Task: estimate the r²SCAN result for RuBiSrO₆ in P-31c.
Answer: Curie–Weiss θ -310 K

Task: estimate the r2SCAN+rVV10 result for SnInTe₃ in C2/m.
Answer: reflectance at 450 nm 50 %, reflectance at 550 nm 47 %, reflectance at 633 nm 43 % and reflectance at 650 nm 43 %